{"compound": "MnP-type NiSi", "space_group": "Pnma", "system": "Ge migration by the vacancy mechanism, path: the lowest for long-range travel along one line, on Si's site, paired with a vacancy of Si", "method": "PBEsol", "remark": "not checked against measurements", "barrier height for migration [eV]": 1.62}
{"compound": "amorphous InGaZnO₄ with 6.9×10¹⁴ OH/cm²", "system": "reaction HfCl4 → HfCl4* (between the inhibitors) at a full inhibitor layer of (dimethylamino)trimethylsilane (bound by SiMe3(NMe2) + H* → SiC3H9* + C2H7N; 3.4 per nm²), less one molecule per cell,, 1.16 nm² slab cell, gas phase at 10 Pa", "method": "transition-state theory on r2SCAN+rVV10", "remark": "not checked against measurements; from a constrained structure, not a true saddle; one patch of a glass that a learned potential made; the slab has a lower form; the top may be a constrained point on the way into the layer; with estimated vibrations", "log₁₀ of the net reaction rate per surface site (s⁻¹) at 150 °C, side reactions ignored": 1.0, "log₁₀ of the net reaction rate per surface site (s⁻¹) at 250 °C, side reactions ignored": 0.6, "log₁₀ of the net reaction rate per surface site (s⁻¹) at 350 °C, side reactions ignored": 0.5}
{"compound": "bare TiN(100)", "system": "reaction [C4H9O3P]H* + Mo(NtBu)2(NMe2)2 → [C4H9O3P]Mo(NtBu)2(NMe2)* + HNMe2 (Mo(NtBu)2(NMe2)2 = bis(tert-butylimido)bis(dimethylamido)molybdenum) at a full inhibitor layer of butylphosphonic acid (bound by BuPO3H2 → PC4H10O3* + ½ H2; 5.6 per nm²), 1.78 nm² cell, gas at 10 Pa", "method": "transition-state theory on rev-vdW-DF2//r2SCAN+rVV10", "remark": "not checked against measurements; from a constrained structure, not a true saddle; its electronic state is in doubt; the final products' energy is unknown; with estimated vibrations", "log₁₀ of the net reaction rate per surface site (s⁻¹) at 150 °C, side reactions ignored": -114.8, "log₁₀ of the net reaction rate per surface site (s⁻¹) at 250 °C, side reactions ignored": -94.3, "log₁₀ of the net reaction rate per surface site (s⁻¹) at 350 °C, side reactions ignored": -80.3}
{"compound": "clean (110) facet of Mo", "system": "reaction [C5H7O2]* + MoO2Cl2 → Cl* + [C5H7O2]MoO2Cl* at a full inhibitor layer of acetylacetone (enol) (bound by Hacac → C5H7O2* + ½ H2; 3.3 per nm²), 1.54 nm² slab cell, gas phase at 10 Pa", "method": "transition-state theory on rev-vdW-DF2//r2SCAN+rVV10", "remark": "not checked against measurements; an unconfirmed saddle; the adsorbed precursor is ionized, so this holds only at about one per cell; with estimated vibrations", "log10 of the surface reaction rate constant relative to the adsorbed state, k in s⁻¹, T = 400 °C": -0.1}
{"compound": "beta-Ga2O3", "space_group": "C2/m", "system": "interstitial Pd", "method": "r2SCAN with HSE06 band edges", "remark": "a lower state may be missing; less sure for a partly filled d or f shell; the host's gap may be too narrow", "(2+/1+) charge transition level above the VBM [eV]": 2.08, "(2+/1+) charge transition level below the CBM [eV]": 2.12, "(1+/0) charge transition level above the VBM [eV]": 2.71, "donor ionization energy (1+/0) [eV]": 1.49}
{"compound": "gas-phase reaction [Zr(NCO)4]2 → 2 Zr(NCO)4", "method": "a collision-limit estimate on PBE0-D3(BJ)", "remark": "not checked against measurements", "log10 of an upper bound on the high-pressure rate constant in s⁻¹ at 200 °C": 8.5, "log10 of an upper bound on the high-pressure rate constant in s⁻¹ at 300 °C": 10.3, "log10 of an upper bound on the high-pressure rate constant in s⁻¹ at 400 °C": 11.5}
{"compound": "O vacancy occupied by a single H atom in amorphous In-Ga-Zn-O (In:Ga:Zn = 1:1:4)", "system": "site mean", "method": "DD-PBE0", "remark": "a learned potential made the glass; not checked against measurements; in r2SCAN it would probably ionise first at some sites", "ΔE‡ of the lowest-barrier hop from H on metal to hydroxyl, defect charge +1 [eV]": 1.41, "minimum single-hop migration barrier of H among metal sites, q = +1 [eV]": 1.84}
{"compound": "the reaction SiClI2* → SiClI* + I* on Ni-terminated δ-Ni2Si(100) (axes b < a < c)", "method": "r2SCAN+rVV10//rev-vdW-DF2", "remark": "not checked against measurements; a bond is so stretched that an adsorbate may be little more than its pieces; an adsorbate has partly split", "ΔE_rxn (species adsorbed separately) [eV]": -0.77}
{"compound": "one Sb atom on free-standing monolayer h-BN with a four-atom hole (one N and its three neighbours) whose 6 rim atoms are replaced by O", "method": "r2SCAN+rVV10", "remark": "not checked against measurements; assumes that the spin changes freely", "through-plane migration barrier across the sheet from the landing site [eV]": 2.47}
{"compound": "H2 adsorbed on Si(100)-(2×1), with one H on each dimer atom", "system": "coverage 0.85 per nm², intact", "method": "rev-vdW-DF2//r2SCAN+rVV10", "remark": "not checked against measurements", "adsorbate binding energy Eb (more negative = stronger binding) [eV]": -0.05}
{"compound": "amorphous In-Ga-Zn-O (In:Ga:Zn = 2:1:2)", "system": "Zn atom (neighbours O at 1.92, 1.92, 2.02 and 2.09 Å; nearest metal Zn at 2.98 Å; 2.65 Å from the defect) at interstitial H (charge +1; as a hydroxyl; nearest metals In at 2.6 Å, Zn at 2.7 Å, In at 2.7 Å, In at 2.7 Å and In at 2.8 Å)", "method": "r2SCAN", "remark": "not checked against measurements; a learned potential made the glass; without the cell's charged background, about 0.2 eV higher per unit of positive charge; with the core hole its sign may differ", "initial-state Zn 1s core-level binding energy shift relative to the Zn average in the defect-free film [eV]": 0.27, "initial-state Zn 1s core-level shift (CLS) from the same atom's binding energy in the pristine structure [eV]": 0.42}
{"compound": "a free-standing (112) film of 8 cation layers cut from tetragonal (P42/nmc) HfO2", "system": "indexed on a 3.6 × 3.6 × 5.2 Å cell, with 3 NH3 taken up on each face per 36 Å² cell", "method": "r2SCAN+rVV10", "remark": "not checked against measurements; the film left that phase as it relaxed, and what it became depends on the search", "half the slab's total excess 2D stress along the 5.04 Å lattice vector (tensile positive) [N/m]": -2.43, "excess stress per surface transverse to the 5.04 Å cell edge (positive values tensile) [N/m]": -0.43, "unsigned excess shear stress τ per film face along the cell's 5.04 Å side [N/m]": 0.02}
{"compound": "the gas-phase reaction ZnEt2 + H2S → ZnEt(SH) + C2H6", "method": "transition-state theory on ωB97M(2)//PBE0-D3(BJ)", "remark": "not checked against measurements; the barrier from the reactants' complex may be much higher", "lg(k′/s⁻¹) at 200 °C and 100 Pa coreactant partial pressure, pseudo-first-order": -6.1, "lg(k′/s⁻¹) at 300 °C and 100 Pa coreactant partial pressure, pseudo-first-order": -4.6, "lg(k′/s⁻¹) at 400 °C and 100 Pa coreactant partial pressure, pseudo-first-order": -3.5}
{"compound": "bare Ge(100), with buckled dimers (p(2×2))", "system": "surface Ge atom (bonded to 3 Ge, and to In of the adsorbate; 0.3 Å below the adsorbate-free surface's top heavy atom) beside reacted InMe3 (split into C2H6In (on Ge) and CH3 (on Ge)), coverage 0.78 per nm²", "method": "PBEsol ΔSCF on r2SCAN+rVV10 geometries", "remark": "its lab check passed, but had no case like this; a 3p hole stands in for the 3d one; other products may be lower", "germanium 3d5/2 ionisation energy referred to the adsorbate-free surface's vacuum level after calibration against a single measured line [eV]": 33.68, "ΔEB(Ge 3d5/2) relative to the substrate line [eV]": -0.14}
{"compound": "O₂ adsorbed on Ru(0001) with an O precoverage of 9.8 nm⁻²", "system": "surface cell area 1.02 nm²", "method": "rev-vdW-DF2", "remark": "this method missed its lab check on clean surfaces", "adsorption energy ΔE_ads (exothermic negative) [eV]": -1.36}
{"compound": "wurtzite GaN", "space_group": "P6₃mc, No. 186", "system": "Sb substituting for N, q = +1, S = 1/2, approximately C1 symmetry", "method": "DD-PBE0 on HSE06 geometries", "summed spin population Σρ(Ga) [electrons]": 0.18, "summed spin population Σρ(N) [electrons]": 0.44, "summed spin population Σρ(Sb) [electrons]": 0.38}
{"compound": "zinc-blende SiGe", "space_group": "F-43m", "system": "Pd on Si's site, an ordered alloy, net spin 1 μB at charge +1 and 0 μB at charge 0", "method": "HISS", "remark": "the same atoms are lower as another defect; the spin is unsure", "mass-weighted lattice relaxation ΔQ between the +1 and 0 charge states [amu^½ Å]": 4.42, "largest atom displacement on changing charge state, +1/0 [Å]": 0.19}
{"compound": "AbA-BcB-CbC-BcB-stacked 4-layer WSe₂", "system": "stacking notation starts at the bottom, capitals mark anions", "method": "HSE06 on r2SCAN+rVV10 geometries", "remark": "not checked against measurements", "proportion of the conduction-band-edge state localised in layer 1 from the bottom [%]": 14, "proportion of the conduction-band-edge state localised in layer 2 from the bottom [%]": 32, "proportion of the conduction-band-edge state localised in layer 3 from the bottom [%]": 38, "proportion of the conduction-band-edge state localised in layer 4 from the bottom [%]": 16}
{"compound": "CH₃CHCH₂(ads) → CH₂CHCH₂(ads) + H(ads) on Si-terminated RhSi(011) (MnP type, axes b < a < c)", "method": "harmonic transition-state theory on r2SCAN+rVV10//rev-vdW-DF2", "remark": "the same calculation in rev-vdW-DF2 missed its lab check on barriers", "log10 kf(200 °C) in s⁻¹": 8.2, "log10 kf(300 °C) in s⁻¹": 9.1, "log10 kf(400 °C) in s⁻¹": 9.8, "log₁₀(k_−1/s⁻¹), reverse step, per site with θ = 1 for each reacting adsorbate, T = 300 °C": 7.5, "log10 γ at 300 °C, γ = reaction probability per gas-surface collision": -0.1}
{"compound": "Si-N cleavage reaction in the SiN_x wet etch by aqueous NH₃ (model cluster Si(NH₂)₃-NHSiH₃)", "system": "extra explicit waters: 3, etchant: 1 M, mechanism: associative", "method": "PBE0-D3(BJ)/SMD//B3LYP-D4", "remark": "this method missed its lab check; ωB97M-V's Si-N barriers are far below those from measured etch rates", "Δ‡G at 25 °C (greatest increase from the reactants or any preceding local minimum) [kJ mol⁻¹]": 98.1, "log10 k (Eyring, per bond, k in s⁻¹, 25 °C, 1 M etchant)": -4.4}
{"compound": "gas-phase proton-transfer reaction AlH(CH₃)₂ + N₂H₄ → AlH(NH₂NH)(CH₃) + CH₄", "method": "ωB97M-V//ωB97X-D3(BJ)", "reaction enthalpy ΔHr (298 K) [kJ mol⁻¹]": -104.4, "ΔG of reaction at 100 °C and 1 bar [kJ mol⁻¹]": -90.9, "ΔG of reaction at 200 °C and 1 bar [kJ mol⁻¹]": -87.8, "ΔG of reaction at 300 °C and 1 bar [kJ mol⁻¹]": -84.7, "ΔG of reaction at 400 °C and 1 bar [kJ mol⁻¹]": -81.8}
{"compound": "amorphous Si2N2O with 1.7 NH2, 3.4 OH and 3.4 NH per nm²", "system": "Ge2H6 adsorbed, 1.18 nm² cell", "method": "rev-vdW-DF2//r2SCAN+rVV10", "remark": "not checked against measurements; one patch of a glass that a learned potential made; the slab has a lower form", "E_ads of the molecule (negative = bound) [eV]": -0.41}
{"compound": "TiSi2", "space_group": "Fddd", "system": "dissolved Fe, rich limits set by the pure elements or spontaneous vacancies, ignoring other compounds", "method": "PBEsol on r2SCAN geometries", "remark": "the same calculation in r2SCAN missed its lab check; this route is in doubt", "Ti-rich equilibrium activation enthalpy of diffusion via V_Ti, with its most stable site as the zero of energy [eV]": 8.48, "equilibrium activation energy Q for diffusion via Ti vacancies in the Si-rich limit, measured from its lowest-energy site [eV]": 5.81}
{"compound": "gas-phase dissociation IrCp(chd)⁺ → IrCp + chd⁺", "system": "chd: 1,3-cyclohexadiene", "method": "ωB97M-V//ωB97X-D3(BJ)", "remark": "not checked against measurements", "reaction energy for dissociation at 0 K [eV]": 5.94}
{"compound": "the aqueous equilibrium [Fe(H2O)6]³⁺ + C6H5O3⁻ ⇌ [Fe(C6H5O3)(H2O)4]²⁺ + 2 H2O", "system": "ligand, in any protonation state: maltolate", "method": "r2SCAN-D4/SMD//B3LYP-D4 with 12 explicit outer waters", "remark": "the same calculation in ωB97M-V/SMD missed its lab check; the method's mean absolute error on like measurements is 1.9 log units", "log10 of the association constant at 25 °C": 14.6}
{"compound": "layered hexagonal (held flat) Al0.75Sc0.25N with Lu on 2.08% of the cation sites", "system": "stress-free, one quasi-random Al35Sc12LuN48 cell", "method": "r2SCAN", "remark": "not checked against measurements", "ΔE relative to wurtzite [meV per formula unit]": 123.6}
{"compound": "gas-phase dissociative electron attachment e⁻ + SbH2(NEtMe) → SbH2⁻ + NEtMe", "method": "PBE0-D3(BJ)//ωB97X-D3(BJ)", "remark": "not checked against measurements", "thermodynamic energy threshold E_thr at 0 K [eV]": 0.61}
{"compound": "bare tetragonal SrTiO3(001), SrO-ended", "method": "HSE06 ΔSCF on r2SCAN+rVV10 geometries", "remark": "its lab check passed, but had no case like this; the real surface's full reconstruction is left out; its calibration, in a metal, may not carry over", "strontium 3d5/2 ionisation energy (interior line, approx. 4 Å below the surface, relative to vacuum, calibrated against a single measured line) [eV]": 135.60, "titanium 2p3/2 ionisation energy (interior line, approx. 4 Å below the surface, relative to vacuum, calibrated against a single measured line) [eV]": 459.83}
{"compound": "gaseous MoCp(CO)(NO)", "system": "name: carbonyl(cyclopentadienyl)(nitrosyl)molybdenum", "method": "ωB97M-V without VV10//ωB97X-D3(BJ)", "dipole moment [D]": 4.04}
{"compound": "cluster of 4 Cu atoms on Ta(110)", "system": "lowest-energy flat-lying configuration", "method": "r2SCAN+rVV10", "d_min(Cu-Cu) in the cluster [Å]": 2.65, "closest contact with a surface Ta atom [Å]": 2.56, "net Bader charge of the cluster [e]": -1.70, "cluster-projected net spin moment, Hirshfeld scheme [Bohr magnetons]": 0.0, "cluster–substrate binding energy excluding the relaxation of the detached cluster (positive = bound) [eV]": 12.61}
{"compound": "Cu2Al3", "space_group": "P-3m1", "system": "jump of one host Al atom into a neighboring Al vacancy, 2.94 Å jump with fractional vector 0.33, 0.67, 0.35, from the 1a Al site to the 2d Al site", "method": "PBEsol + a wind-force scattering model", "remark": "the same calculation in r2SCAN missed its lab check; the calculated sign isn't robust", "wind effective charge–resistivity product K for current along the hop direction (negative if the atom is pushed with the electrons) [micro-ohm cm]": -24}
{"compound": "second transition state in the aqueous cleavage of the Si-Si bond of Si(SiH3)(SnH3)(OH)-SiH3 (a cluster model of SiGeSn) by F⁻", "system": "3 further explicit waters, etchant at 1 mol/L, associative path; at this point: Si-Si breaks", "method": "ωB97M-V/SMD//B3LYP-D4", "WBI(Si–Si_leaving)": 0.09, "partial charge on the central Si from IAO population analysis [e]": 1.02, "IAO partial charge of the leaving silicon atom [e]": -0.28}